Crystal & System & Method & Remark & U_eff [eV] \\
\hline
an interstitial O2 molecule in amorphous In-Ga oxide (In:Ga = 1:1) & at a site beside a void where it rests at charge 0 as a triplet O2 molecule, with O bonded to no metal, and O bonded to no metal & HISS & a learned potential made the glass; not checked against measurements, and a related check on crystals missed; one site in one model & 0.75 \\